{"compound": "Y2Sc2BiTe3", "space_group": "Cmmm", "method": "HSE06 hybrid DFT", "electronic density of states near the Fermi level (within about 0.4 eV) [states/eV per atom]": 0.512, "G_VRH [GPa]": 30.38, "Young's modulus (Voigt–Reuss–Hill average) [GPa]": 78.86, "excess enthalpy over a mechanical mixture of Cmmm Sc₄BiTe₃ and Cmmm Y₄BiTe₃ [meV/atom]": 23.91, "ν_H": 0.298, "polycrystalline longitudinal sound velocity [km/s]": 4.046}
{"compound": "Pt₂La₂Si₃Ge", "space_group": "Amm2", "method": "r2SCAN meta-GGA", "electronic density of states near the Fermi level (within about 0.4 eV) [states/eV per atom]": 0.331, "excess enthalpy over a mechanical mixture of Cmcm LaPtSi₂ and Cmcm LaPtGe₂ [meV/atom]": -23.09}
{"compound": "Pd6NiSn", "space_group": "P4/mmm", "method": "LAK", "remark": "doubtful: the average over energy may be far from the value at the Fermi level itself, and can even change the other way", "electronic density of states near the Fermi level (within about 0.4 eV) [states/eV per atom]": 1.274}
{"compound": "Mo₂TaTi", "space_group": "P4/mmm", "system": "point defect Mo_Ta⁰, periodic cell with 32 atoms", "method": "BEEF-vdW", "electronic density of states near the Fermi level (within about 0.4 eV) [states/eV per atom]": 1.182}
{"compound": "NiMo₃B₃", "space_group": "Cmcm", "system": "point defect Cr_Mo (15-fold site), 1-in-18 replacement", "method": "DFT (PBEsol)", "electronic density of states near the Fermi level (within about 0.4 eV) [states/eV per atom]": 0.409}
{"compound": "HfCuSn", "space_group": "P63mc", "system": "Ti substituting for Hf, 1 in 12", "method": "DFT (PBEsol)", "electronic density of states near the Fermi level (within about 0.4 eV) [states/eV per atom]": 0.393}
{"compound": "MoP2", "space_group": "Cmc21", "system": "As substituting for P (5-fold site), 12.5% As", "method": "r2SCAN meta-GGA", "electronic density of states near the Fermi level (within about 0.4 eV) [states/eV per atom]": 0.172}
{"compound": "ZrNi3Ge2Si2", "space_group": "Pm", "system": "neutral Ge vacancy (10-fold site), 32-atom cell", "method": "DFT-LDA", "electronic density of states near the Fermi level (within about 0.4 eV) [states/eV per atom]": 0.429}
{"compound": "BiScSe", "space_group": "P4/nmm", "system": "point defect Hᵢ⁰, periodic cell with 24 atoms", "method": "r2SCAN meta-GGA", "electronic density of states near the Fermi level (within about 0.4 eV) [states/eV per atom]": 0.499}
{"compound": "Al₄Mo₉Nb₃", "space_group": "P-4m2", "system": "point defect V_Mo⁰ (site 3 of 3), periodic cell with 32 atoms", "method": "LAK", "electronic density of states near the Fermi level (within about 0.4 eV) [states/eV per atom]": 0.600}
{"compound": "SrIn5", "space_group": "F-43m", "system": "neutral Sr vacancy, 24-atom cell", "method": "OFR2", "remark": "doubtful", "electronic density of states near the Fermi level (within about 0.4 eV) [states/eV per atom]": 0.500}
{"compound": "CuZrGeAs", "space_group": "P4/nmm", "method": "DFT-LDA", "electronic density of states near the Fermi level (within about 0.4 eV) [states/eV per atom]": 0.208}
{"compound": "AlLa₂Mg", "space_group": "P4/mmm", "system": "point defect Si_Al, 1-in-8 replacement", "method": "r²SCAN+SOC", "electronic density of states near the Fermi level (within about 0.4 eV) [states/eV per atom]": 0.767}
{"compound": "Pd2AuZn", "space_group": "P4/mmm", "method": "r2SCAN meta-GGA", "electronic density of states near the Fermi level (within about 0.4 eV) [states/eV per atom]": 0.259}
{"compound": "Zr4CN2O", "space_group": "Cmmm", "method": "DFT-LDA", "electronic density of states near the Fermi level (within about 0.4 eV) [states/eV per atom]": 0.287}
{"compound": "Co₄LaCa", "space_group": "F-43m", "system": "point defect Sr_Ca, 1-in-4 replacement", "method": "DFT (PBEsol)", "electronic density of states near the Fermi level (within about 0.4 eV) [states/eV per atom]": 1.362, "degree of spin polarisation around E_F [%]": -53.29, "total spin magnetic moment of the cell [μB]": 12.38, "maximum local spin moment [μB]": 0.928}
{"compound": "1T-palladium diselenide", "space_group": "P-3m1", "system": "point defect Sn_Pd, 1-in-9 replacement", "method": "rVV10", "electronic density of states near the Fermi level (within about 0.4 eV) [states/eV per atom]": 0.441}
{"compound": "TiW2MoAl12", "space_group": "Pmm2", "system": "neutral W vacancy (site 2 of 2), 32-atom cell", "method": "HSE06 hybrid DFT", "electronic density of states near the Fermi level (within about 0.4 eV) [states/eV per atom]": 0.233}
{"compound": "NbTi₂ZrN₄", "space_group": "P4mm", "method": "r²SCAN+rVV10", "electronic density of states near the Fermi level (within about 0.4 eV) [states/eV per atom]": 0.417}
{"compound": "Sc₃ZrN₄", "space_group": "Pm-3m", "system": "point defect V_N⁰ (next to 4 Sc and 2 Zr), periodic cell with 32 atoms", "method": "r2SCAN meta-GGA", "electronic density of states near the Fermi level (within about 0.4 eV) [states/eV per atom]": 0.158}
{"compound": "Nb₅Te", "space_group": "Cmmm", "system": "point defect V_Te⁰, periodic cell with 24 atoms", "method": "DFT (PBEsol)", "electronic density of states near the Fermi level (within about 0.4 eV) [states/eV per atom]": 0.964}
{"compound": "AgCuTl2Cl6", "space_group": "I4/mmm", "system": "neutral Tl-on-Cl antisite (site 2 of 2), 30-atom cell", "method": "r2SCAN meta-GGA", "electronic density of states near the Fermi level (within about 0.4 eV) [states/eV per atom]": 0.244}
{"compound": "VMnSe₃", "space_group": "Pm", "system": "point defect v_Se⁰ (next to 3 Mn and 1 V), periodic cell with 30 atoms", "method": "rVV10", "remark": "doubtful: the cells may be in different spin or electronic states, so their differences needn't come from the stated change", "electronic density of states near the Fermi level (within about 0.4 eV) [states/eV per atom]": 0.631, "degree of spin polarisation around E_F [%]": 3.41, "total spin magnetic moment of the cell [μB]": 0.750}
{"compound": "PtZr₂HfTe₈", "space_group": "P3m1", "system": "point defect V_Zr⁰ (site 2 of 2), periodic cell with 36 atoms", "method": "r²SCAN+D3(BJ)", "remark": "doubtful: the cell's symmetry or starting geometry may have kept it from a lower structure", "electronic density of states near the Fermi level (within about 0.4 eV) [states/eV per atom]": 0.327}
{"compound": "AlV₃", "space_group": "Pm-3n", "method": "DFT-LDA", "electronic density of states near the Fermi level (within about 0.4 eV) [states/eV per atom]": 1.518}
{"compound": "B2 WMo", "space_group": "Pm-3m", "system": "Nb substituting for W, 12.5% Nb", "method": "r2SCAN meta-GGA", "electronic density of states near the Fermi level (within about 0.4 eV) [states/eV per atom]": 0.473}
{"compound": "CuZr₂Si₄", "space_group": "Cmcm", "system": "point defect Hf_Zr (10-fold site), 25% Hf-doped", "method": "HSE06 hybrid DFT", "electronic density of states near the Fermi level (within about 0.4 eV) [states/eV per atom]": 0.217}
{"compound": "PdAl2", "space_group": "Fm-3m", "system": "Pb substituting for Al, 3.12% Pb", "method": "r²SCAN-L", "remark": "doubtful", "electronic density of states near the Fermi level (within about 0.4 eV) [states/eV per atom]": 0.338}
{"compound": "TiMo2TaS8", "space_group": "P-6m2", "system": "Se substituting for S (site 1 of 4), 12.5% Se", "method": "rVV10", "electronic density of states near the Fermi level (within about 0.4 eV) [states/eV per atom]": 0.346}
{"compound": "Al₆PtBa", "space_group": "P4/mmm", "method": "r2SCAN meta-GGA", "electronic density of states near the Fermi level (within about 0.4 eV) [states/eV per atom]": 0.264}
{"compound": "CoLaBN", "space_group": "P4/nmm", "system": "point defect C_B, 1-in-8 replacement", "method": "DFT (PBEsol)", "electronic density of states near the Fermi level (within about 0.4 eV) [states/eV per atom]": 0.263}
{"compound": "Sn₃AlCa₄", "space_group": "C2/c", "system": "point defect Zr_Ca, 1-in-16 replacement", "method": "r2SCAN meta-GGA", "electronic density of states near the Fermi level (within about 0.4 eV) [states/eV per atom]": 0.294}